Calculated properties

According to r2SCAN, ordered Cd0.5Zn0.5Se (P3m1, No. 156) has a crystal density of 5.418 g cm⁻³, a nearest-neighbor distance averaged over all atoms of 2.527 Å, a cell parameter a of 4.152 Å, a cell parameter along the c axis of 20.68 Å and a Se-site bond length averaged over the 4 nearest neighbours of 2.560 Å. According to r2SCAN, inverse spinel Cd2SnO4 (Imma, No. 74) has a crystal density of 6.904 g cm⁻³, a nearest-neighbor distance averaged over all atoms of 2.113 Å, a cell parameter a of 6.411 Å, a b lattice parameter of 6.457 Å, a cell parameter along the c axis of 9.470 Å and a first-shell ⟨d⟩ at the Cd site of 2.261 Å.